{"compound": "GaIn3Ge4O14", "space_group": "R-3m", "method": "GGA-PBEsol", "harmonic mean of the directional hole effective masses [m0]": 2.191, "polycrystalline shear modulus in the Voigt-Reuss-Hill approximation [GPa]": 83.49, "Hill Young's modulus EH [GPa]": 221.6, "highest Gamma-point phonon wavenumber of the calculated cell [cm-1]": 806.4, "ν_VRH": 0.327, "longitudinal acoustic velocity (polycrystalline average) [km/s]": 6.926}